{"compound": "MnRu5Al6", "space_group": "Immm", "method": "DFT (r2SCAN)", "Fermi-level density of states [per eV per atom]": 0.28}